DFT results

## ZrOSe in P4/nmm, No. 129, (100) surface, film thickness 7.3 Å
r2SCAN results
surface energy: 1.01 J/m2

## TiTaCAl in R3m, No. 160, (11-20) surface, film thickness 6.1 Å
PBE results
surface energy: 2.53 J/m2